ZrSi2 (Cmcm), Al migration by the vacancy mechanism, on Si's site, paired with a vacancy of Si, axes c < a < b, rich limits set by the pure elements or spontaneous vacancies, ignoring other compounds by PBEsol on r2SCAN geometries (remark: the same calculation in r2SCAN missed its lab check; diffusion in real samples may be far faster) => E_a for diffusion, equilibrium c_v, Zr-rich 1.29 eV, E_a for diffusion, equilibrium c_v, Si-rich 2.43 eV
gallium substituted into the Σ9 (221)[1-10] symmetric tilt grain boundary of fcc aluminum, areal density of 1 Ga per 0.48 nm² of interface, extension normal to the interface at 0 K, in-plane cell vectors frozen, 80-site bicrystal, minimum width 5.6 Å, interfaces 14 Å apart, strain relative to the Ga-free bicrystal length, tensile stress positive by PBEsol (remark: a rearranged structure's, as it has already given way in part) => normal traction at 21% strain 8.5 GPa, normal traction at 24% strain 7.7 GPa, normal traction at 27% strain 8.6 GPa, normal traction at 30% strain 9.6 GPa, normal traction at 30.75% strain 9.7 GPa
wurtzite AlN (P6₃mc, No. 186), silver-for-aluminum substitution, charge state +1, 3 unpaired electrons, free-carrier scattering neglected, defect concentration 1 × 10²⁰ cm⁻³ by HSE06 (partly with r2SCAN force constants) + T-matrix and Boltzmann transport (remark: the same calculation in r2SCAN missed its lab check on dopants that give free carriers; leaves out scattering by the defect's spin or reorientation; from a small supercell, whose images affect the defect strongly) => average inverse relaxation time for phonon-defect scattering at 2 THz (mass term only) 1.4 ns⁻¹, average inverse relaxation time for phonon-defect scattering at 3 THz (mass term only) 12 ns⁻¹, average inverse relaxation time for phonon-defect scattering at 4 THz (mass term only) 94 ns⁻¹, average inverse relaxation time for phonon-defect scattering at 6 THz (mass term only) 160 ns⁻¹, average inverse relaxation time for phonon-defect scattering at 8 THz (mass term only) 60 ns⁻¹, average inverse relaxation time for phonon-defect scattering at 12 THz (mass term only) 67 ns⁻¹
interfacial Ge dangling bond (O₂Ge back-bonds) at the Ge(001)/GeO₂ interface, structural model 2, 1.1 Å into the amorphous GeO2 from interface 1, total charge 0, reaction: Ge-H + H′2 → Ge-H′ + HH′ by r2SCAN + transition-state theory with a kT/h prefactor (remark: one path at one site in one model; not checked against measurements) => log10 k_f (k_f in s⁻¹, ZPE-corrected) at 125 °C -21.2, log10 k_f (k_f in s⁻¹, ZPE-corrected) at 400 °C -7.0, log10 of the ZPE-corrected reverse rate constant in s⁻¹ at 125 °C -14.6, log10 of the ZPE-corrected reverse rate constant in s⁻¹ at 400 °C -3.1